First-principles data

Task: estimate the harmonic phonons (r2SCAN+U, with PBEsol+U's Born charges) result for CaCu3Sn4O12 (space group Im-3).
Answer: one-dimensional root-mean-square displacement of copper at 298 K from r2SCAN+U 0.0689 angstrom, phonon band centre of Cu (r2SCAN with a Hubbard U correction) 212 cm^-1 and minimum r2SCAN+U frequency over Γ-point optical phonons and cell-doubling zone-boundary phonons 83 cm^-1